| formula | symmetry | theory | remark | result | measured |
|---|---|---|---|---|---|
| Zr2AsP3S12 | Pm | DFT (PBE) | - | GH 10.64 GPa; modulus of elasticity (Hill average) 26.89 GPa; ω_max(Γ) of the simulation cell 611.1 1/cm; mixing enthalpy with respect to P42/m ZrP2S6 and P42/m ZrAs2S6 0.666 meV per atom; Voigt-Reuss-Hill Poisson ratio ν_VRH 0.263; longitudinal acoustic velocity (polycrystalline average) 3.579 km/s | - |
| SiS2 | No. 205 | PW91 | doubtful: it includes the strain energy of another functional's geometry | formation energy per atom -0.12 eV atom⁻¹ | SiS2 (Ibam): formation enthalpy = -250.6 kJ/mol (298 K) |